Computed values

When TiAuIn (F-43m) is calculated with RPA@r2SCAN, the heat of formation is -0.30 eV per atom.